## α-Al$_{2}$O$_{3}$ (0001) (hydroxylated, bridging OH: 15.3 nm⁻²), surface O atom (bonded to Al, and to Si of the adsorbate; 0.5 Å above the adsorbate-free surface's top heavy atom) beside intact adsorbed Si2Cl6, surface coverage 0.73 nm⁻²
r2SCAN+rVV10 results
remark: partly dissociated, with a bond stretched by over 18%; a bond of the surface opens
length of the O–Al bond: 1.88 Å
surface–adsorbate O–Si bond length: 1.61 Å